## In₃GaAl₂P₆ [Pm], neutral V_P (site 6 of 6), 24-atom cell
PBEsol+SOC results
remark: doubtful
net spin moment of the cell: 0.029 μB
largest spin moment on one atom: 0.002 μB

## NaLiY₂F₈ [Cmcm], O_F (next to 1 Na and 2 Y), 1 in 16
PBEsol results
net spin moment of the cell: 1 μB
largest spin moment on one atom: 0.774 μB

## CdGe₂O₅ [P1̄], Cu_Cd, 1 in 4
LDA results
net spin moment of the cell: 1 μB
largest spin moment on one atom: 0.572 μB

## Sr₂SnO₄ (distrontium stannate) [P4₂/ncm], Mn_Sn, 1 in 4
SCAN+rVV10 results
net spin moment of the cell: 3 μB
largest spin moment on one atom: 2.712 μB

## LaVO3 [Pnma], P substituting for O (5-fold site), 1 in 24
CAM-B3LYP results
remark: not the ground state
net spin moment of the cell: 15 μB
largest spin moment on one atom: 1.640 μB

## Al8N7P [Cm], neutral N vacancy (site 6 of 7), 32-atom cell
LDA results
remark: doubtful: the moment doesn't fit the electron count, so bands are partly filled on this k-mesh
net spin moment of the cell: 0.740 μB
largest spin moment on one atom: 0.305 μB

## Rb₂NaAlH₆ [Fm3̄m], Ge_Al, 1 in 4
PBEsol results
remark: doubtful
net spin moment of the cell: 0.481 μB
largest spin moment on one atom: 0.048 μB

## ordered inverse spinel dizinc titanate, P_Zn (4-fold site), 1 in 8
TASK results
net spin moment of the cell: 1 μB
largest spin moment on one atom: 0.442 μB

## ZrSiO4 [I41/amd], Rh substituting for Si, 12.5% Rh
PBEsol results
net spin moment of the cell: 1 μB
largest spin moment on one atom: 0.464 μB

## K2PdF6 [P-3m1], Cu substituting for Pd, 1 in 6
r2SCAN results
net spin moment of the cell: 1.004 μB
largest spin moment on one atom: 0.722 μB

## LiSrP [P6̄m2], La_Sr, 1 in 8
r2SCAN results
net spin moment of the cell: 1 μB
largest spin moment on one atom: 0.141 μB

## PbCo2F6 [P-31m], neutral Pb interstitial, 27-atom cell
LDA results
net spin moment of the cell: 18 μB
largest spin moment on one atom: 2.556 μB